DFT results

r2SCAN gives the (010) surface of BaPdIn in C2/m (7.1 Å film) a theoretical bandgap of 0.00 eV.
r2SCAN gives CO5Sc5 in #12 a separation of the closest pair of atoms of 2.113 angstrom.
r²SCAN+D3(BJ) predicts that FeMnS2 in #115 (remark: doubtful: it includes the strain energy of another functional's geometry) has a formation energy per atom of -0.47 eV/atom.
sX-LDA predicts that the Li_i⁰ defect in Ba3ClInS4 in #140 (36-site supercell) has a theoretical widest DOS gap near the Fermi level E_F of 2.237 eV, a theoretical HOMO-LUMO gap of 0.652 eV, a total spin moment per cell of 1 μB and a largest single-site spin moment (m_max) of 0.240 μB.
rev-vdW-DF2 predicts that IrRu2W in #63 has a mean density of states in a window of roughly ±0.4 eV centred on E_F of 0.688 states/eV per atom.
optB86b-vdW gives a two-dimensional structure of BiTe2 in #12 (layer count 3) a theoretical bandgap of 0.47 eV.
PBEsol gives the V_In⁰ defect (site 1 of 2) in AgIn3Ti12 in #123 (32-site supercell) a mean density of states in a window of roughly ±0.4 eV centred on E_F of 1.411 states/eV per atom.
mBEEF gives Co2Ga2Sn in #164 a theoretical bandgap of 0.00 eV.
HISS+SOC predicts that a two-dimensional structure of BrHHfSe in #160 (1L) (remark: doubtful) has an IP of 6.80 eV.
PBEsol+U predicts that CdO7V2Zn in #5 (remark: doubtful: it includes the strain energy of another functional's geometry) has a mixing energy relative to Cd2V2O7 and Zn2V2O7 in the C2/m structure of 7.305 meV/atom.
r2SCAN gives BaAg3Sb2 in P-1 an a of 4.674 angstrom, a cell parameter along the b axis of 8.383 angstrom and a c-axis lattice parameter of 9.121 angstrom.
r2SCAN predicts that the Sb_Al defect in H-phase AlCTi2 (1 in every 8 substituted) has an a of 3.069 angstrom, a c-axis lattice parameter of 13.67 angstrom, a ⟨d_NN⟩ (dopant site, 12-fold coordination) of 2.982 angstrom and a change in cell volume per atom of 0.547 %.